gaseous PdCp(NH2), name: amido(cyclopentadienyl)palladium / binary-encounter-Bethe (BEB) theory on Hartree-Fock orbitals with an ωB97M-V threshold (remark: not checked against measurements; Hartree-Fock's electronic state may differ from DFT's) / ⟨σ_ion v⟩ for Maxwellian electrons at kT_e = 2 eV 9.2e-16 m³/s / ⟨σ_ion v⟩ for Maxwellian electrons at kT_e = 3 eV 5.4e-15 m³/s / ⟨σ_ion v⟩ for Maxwellian electrons at kT_e = 5 eV 2.9e-14 m³/s / ⟨σ_ion v⟩ for Maxwellian electrons at kT_e = 10 eV 1.3e-13 m³/s
hydroxylated monoclinic ZrO₂ (-111) surface with a bridging OH density of 4.5 nm⁻², reaction O-[C4H12NSi]* + Hf(NMe2)4 → O-Hf(NMe2)3* + [C4H12NSi]NMe2* (Hf(NMe2)4 = tetrakis(dimethylamido)hafnium) at a full inhibitor layer of bis(dimethylamino)dimethylsilane (bound by SiMe2(NMe2)2 + H* → SiC4H12N* + C2H7N; 2.3 per nm²), A = 1.33 nm², P = 10 Pa / transition-state theory on ωB97M-V//r2SCAN+rVV10 (remark: not checked against measurements; from a constrained structure, not a true saddle; the reference layer relaxed to a lower form; with estimated vibrations) / activation energy of the reaction from the adsorbed state, from the local Arrhenius slope at 250 °C 3.65 eV / log10 of the forward rate constant from the adsorbed state (s⁻¹) at 250 °C -28.1 / log10 of the reaction probability at 250 °C -41.9
[Ce(SO₄)(H₂O)₇]⁺ cation in water, dodecahedral, doublet, ligand bound by 1 sulfuryl O; ligand, in any protonation state: sulfate / B3LYP-D4/C-PCM with no outer waters / bond length from Ce to the ligand's sulfuryl O 2.397 Å / min. Ce–water bond length 2.569 angstrom / max. cerium–water bond length r(Ce–O_w) 2.635 angstrom
O vacancy near the interface of SiO₂ on Si₀.₅Ge₀.₅(001) at the in-plane lattice constant of Si, within a-SiO₂, 2.1 Å beyond interface 2, first shell of 2 Si / HISS (remark: one site in one model; shallow levels aren't counted) / stable charge state q for E_F anywhere in the Si₀.₅Ge₀.₅ band gap 0.00 e
Si(100)-(2×1), with one F on each dimer atom, etch step (*Si)2(*SiF)Si• + CH2F2(g) → (*Si)2(*SiF)SiF + CH2F(g) (the dangling bond taking F from CH2F2), 1.18 nm² cell / r2SCAN+rVV10 (remark: not checked against measurements) / adsorption energy E_ads before reaction (negative = exothermic) -0.46 eV / reaction energy ΔE_r (free reactants → free products) -0.56 eV / energy of reaction from infinitely separated reactants to surface-bound products prior to desorption -0.96 eV / energy required to desorb the volatile reaction product 0.40 eV
the gas-phase dissociative electron attachment e⁻ + SnEtCl2 → SnEtCl + Cl⁻ / CCSD(T)//ωB97X-D3(BJ) (remark: not checked against measurements) / reaction threshold energy from thermochemistry at 0 K -0.97 eV
amorphous Al₂O₃ film surface with an areal OH density of 7.2/nm², reaction O-H* + Ru(cymene)(chd) → O-Ru(cymene)(chd·H)* (Ru(cymene)(chd) = (1,3-cyclohexadiene)(p-cymene)ruthenium), A = 1.11 nm², P = 10 Pa / transition-state theory on rev-vdW-DF2//r2SCAN+rVV10 (remark: this method missed its lab check on sticking probabilities; a lower path may exist; crowded by its periodic images; one patch of a glass that a learned potential made; the saddle may be that of another motion; the slab has a lower form) / log10 of the reverse rate constant in s⁻¹ at 250 °C 10.4
reaction Mo(CH3C(CH2)(CH3)N)((CH3)3CN)* → Mo((CH3)3CN)* + CH3C(CH2)(CH3)N* on Mo/N-terminated β-Mo2N(001) / harmonic transition-state theory on optB88-vdW//rev-vdW-DF2 (remark: the same calculation in rev-vdW-DF2 missed its lab check on barriers; the program warned about an electronic state) / base-10 logarithm of the forward reaction rate constant in s⁻¹ at 200 °C -3.2 / base-10 logarithm of the forward reaction rate constant in s⁻¹ at 300 °C -0.4 / base-10 logarithm of the forward reaction rate constant in s⁻¹ at 400 °C 1.6 / log₁₀(k_−1/s⁻¹), reverse step, per site with θ = 1 for each reacting adsorbate, T = 300 °C 9.6
amorphous WO₃, OH coverage 4.1 nm⁻² (native WOx model), reaction O-H* + SiMe2(NMe2)2 → O-SiMe2(NMe2)* + HNMe2 (with further changes of bonds; SiMe2(NMe2)2 = bis(dimethylamino)dimethylsilane), A = 1.46 nm², P = 10 Pa / transition-state theory on rev-vdW-DF2//r2SCAN+rVV10 (remark: this method missed its lab check on sticking probabilities; a lower path may exist; one patch of a glass that a learned potential made; other bonds change too; the saddle may be that of another motion) / log10 of the reverse rate constant in s⁻¹ at 250 °C 3.4 / log10 of the reaction probability at 250 °C 0.0
the gas-phase dissociative electron attachment e⁻ + MeNHNH2 → NHMe⁻ + NH2, parent molecule: methylhydrazine / PBE0-D3(BJ)//ωB97X-D3(BJ) (remark: not checked against measurements) / reaction threshold energy from thermochemistry at 0 K 2.35 eV
reaction Si2Cl6* → 2 SiCl3* on Si-terminated hexagonal MoSi2(10-11) / harmonic transition-state theory on RPBE//rev-vdW-DF2 (remark: a lower path, on which other bonds change too, may exist; only an estimate, as no saddle converged) / log₁₀(k_−1/s⁻¹), reverse step, per site with θ = 1 for each reacting adsorbate, T = 300 °C -4.7 / log10 of the reaction probability per incident gas molecule at 300 °C -22.7
h-BN-like Al₀.₇₅Sc₀.₂₅N with 4.17% La substitution on the cation sublattice, layers constrained to be planar, relaxed lattice parameters and positions (zero stress), one Al₃₄Sc₁₂La₂N₄₈ SQS, no configurational averaging / r2SCAN+rVV10 / N effective coordination number 4.3 / mean interatomic distance from N to its bonded neighbors 2.003 angstrom
monoclinic InGaZnO₄ [P2/m], complex formed by Zn on the Ga site and a H interstitial (Zn(Ga)–Hᵢ), Ga and Zn ordered in rows, charge 0, atom: O with 1 Ga at 1.86 Å and 3 Zn at 1.94 to 2.23 Å, 1.9 Å from the defect / HSE06 ΔSCF on r2SCAN geometries (remark: such values missed their lab check) / O 1s core-level shift relative to the same site in the perfect crystal -0.39 eV / O 1s core-level binding energy shift relative to the average over O sites in the perfect crystal -0.12 eV
cubic CoSi₂ [Fm-3m], random distribution of interstitial oxygen, 5.8 defects per 100 lattice sites, static lattice, directionally averaged / LDA + Kubo-Greenwood on PBEsol geometries (remark: not checked against measurements; not fully relaxed) / residual (zero-temperature) resistivity 58.7 μΩ·cm / specific residual resistivity of the defects ρ_0/c 10 μΩ cm per % of sites
trigonal Ta₂N [P-31m], V_Ta–F complex / RPBE on rescaled r2SCAN geometries (remark: not checked against measurements) / log10 of the vacancy-to-host-atom ratio at which half of the fluorine is trapped at 100 °C -35.3 / log10 of the vacancy-to-host-atom ratio at which half of the fluorine is trapped at 400 °C -19.8 / log10 of the vacancy-to-host-atom ratio at which half of the fluorine is trapped at 800 °C -12.7
quartz (SiO₂) [P3₂21], complex formed by an O vacancy and a H interstitial (V(O)–Hᵢ), charge 0, spin 1/2, about C1 symmetry, nucleus: O with 2 Si at 1.61 to 1.62 Å, 1.62 Å from the atom with the most spin / DD-PBE0 on HSE06 geometries (remark: this charge is never the stable one) / isotropic part of the ¹⁷O hyperfine tensor -66.2 MHz / anisotropic ¹⁷O hyperfine coupling constant b (A∥ = a + 2b) -12.9 MHz / ¹⁷O nuclear quadrupole coupling e²Qq/h -5.08 MHz / net spin within the atom's Voronoi cell 0.079 electrons